gas-phase reaction VOF3 → VOF2 + F by ωB97M(2)//PBE0-D3(BJ) -> BDE at 298 K 497.6 kJ mol⁻¹
iPrOH adsorbed on TiN(111), with a full layer of NH in the places of the next N, molecular adsorption, coverage 1.08 nm⁻² by r²SCAN+rVV10 (remark: not checked against measurements; an idealized termination) -> adsorption energy (negative if bound) -0.53 eV